a-Si₃N₄ with 4.3 NH₂/nm² and 4.3 NH/nm², reaction [C6H4N3]* + Mo(CO)6 → [C6H4N3]Mo(CO)5* + CO at a full inhibitor layer of benzotriazole (bound by benzotriazole + NH2* → C6H4N3* + NH3; 3.4 per nm²), surface cell area 1.16 nm², p = 10 Pa / transition-state theory on ωB97M-V//r2SCAN+rVV10 (remark: not checked against measurements; its edge-sharing tetrahedra may be unusually reactive; one patch of a glass that a learned potential made; other bonds change too; the slab has a lower form; with estimated vibrations) / log10 of the net turnover frequency in s⁻¹ at 150 °C, neglecting competing reactions -12.2 / log10 of the net turnover frequency in s⁻¹ at 250 °C, neglecting competing reactions -10.0 / log10 of the net turnover frequency in s⁻¹ at 350 °C, neglecting competing reactions -8.4